Calculated properties

crystal	symmetry	system	theory	remark	result
barium bismuth antimonide (Ba₂BiSb₂)	Immm	relaxed using the r2SCAN functional, a the shortest axis and c the longest	PBEsol	without dispersion, so weakly bound layers or chains may lie too far apart	G/A (ballistic) across (111) 0.286 ×10¹⁵ S/m²
elemental rhodium	Fm-3m	-	LAK	not checked against measurements	G/A (ballistic) across (001) 2.40 ×10¹⁵ S/m²; G/A (ballistic) across (110) 2.34 ×10¹⁵ S/m²; G/A (ballistic) across (111) 2.23 ×10¹⁵ S/m²; direction-averaged specific Sharvin conductance 2.34 ×10¹⁵ S/m²
SrPdGa₃ intermetallic	Cmcm	r2SCAN cell and atomic positions, with b > a > c	HSE06	-	G/A (ballistic) across (001) 0.367 ×10¹⁵ S/m²; G/A (ballistic) across (100) 0.337 ×10¹⁵ S/m²; G/A (ballistic) across (010) 0.278 ×10¹⁵ S/m²; G/A (ballistic) across (110) 0.332 ×10¹⁵ S/m²; G/A (ballistic) across (101) 0.351 ×10¹⁵ S/m²; G/A (ballistic) across (011) 0.355 ×10¹⁵ S/m²
CuPtAsS2	Cmc21	r2SCAN structure, axes a < c < b	r2SCAN	its Fermi surface is small, so slight doping could change this greatly; it has a gap, or nearly one, in some functional, so may be no metal	G/A (ballistic) across (111) 0.0204 ×10¹⁵ S/m²